Computed values

cubic Ag<sub>4</sub>InBi (space group F-43m)
functional: r²SCAN
absorption of a small sphere in water (400 to 700 nm): 13 μm²/μm³
absorption of a small sphere in water (700 to 1350 nm): 4.5 μm²/μm³